Simulation summary

Si0.5Ge0.5(100), with OH on each dimer's Si and H on its Ge, on alternate sides of the row, etch step (*GeH)(*Si)2Si(OH) + H2O(g) + H2O(g) → (*GeH)(*Si)Si(OH)2 + *SiH + H2O(g) (H2O breaking the Si-Si back bond, with a second H2O as the proton's relay), at the Si that starts bonded to O at 1.66, Si at 2.35, Si at 2.36 and Ge at 2.47 Å, whose 2.36 Å bond breaks, 1.22 nm² cell by r²SCAN+rVV10 (remark: one random arrangement of the alloy) → ν_imag(TS) (lower bound) 246 cm⁻¹